Calculated properties

La₂Zn₅Sn (P2₁/m), yttrium-for-lanthanum substitution (Y_La) (15-fold site), 1 in 8; PET-OMat-S (machine-learned potential); substitution energy E_sub 0.12 eV
Cr3Si-type Ti₃Pt; mBEEF; average DOS within approximately ±0.4 eV of the Fermi level 1.208 states/eV per atom
Pt4SSe7 (P3m1), I substituting for Se (site 1 of 7), 1 in 21; r2SCAN+D3(BJ) (remark: doubtful); cell length c 21.11 Å
CrGa₂AlO₆ (R3), platinum-for-chromium substitution (Pt_Cr), 1 in 4; DFT (r2SCAN); lattice parameter a 4.961 Å; cell length c 13.41 Å; average distance from the dopant site to its 6 nearest neighbors 2.105 Å; relative change in volume per atom 1.663 %
Sr6IrPt (P-31c), neutral Sr vacancy, 32-atom cell, from the pure elements; DFT (LDA) (remark: doubtful: it includes the strain energy of another functional's geometry); ΔE_f 2.93 eV
MnFe₄ (R3̄m), copper-for-manganese substitution (Cu_Mn), 1 in 7; DFT-PBEsol; substitution energy E_sub 0.49 eV
InZnVF₆ (P312); DFT (r2SCAN); maximum spin magnetic moment on a single atom 1.688 Bohr magnetons
Sc6As3PS2 (P-1); DFT (r2SCAN); average DOS within approximately ±0.4 eV of the Fermi level 0.297 states/eV per atom